| compound | space group | functional | lowest zone-center optical phonon frequency (HSE06, imaginary shown as negative) [1/cm] | highest zone-centre mode wavenumber from HSE06 neglecting LO/TO splitting [1/cm] | HSE06 frequency of the lowest cell-doubling zone-boundary mode (imaginary modes shown as negative) [1/cm] | minimum phonon frequency ω_min from the HSE06 hybrid functional (negative if imaginary, otherwise 0) [1/cm] | highest HSE06 phonon frequency [1/cm] | HSE06 mean phonon frequency ⟨ω⟩ [1/cm] |
|---|---|---|---|---|---|---|---|---|
| K₂NaGaP₂ | Ibam | harmonic phonons in HSE06 (as a correction to r2SCAN's) | 80 | 292 | 39 | 0 | 320 | 165 |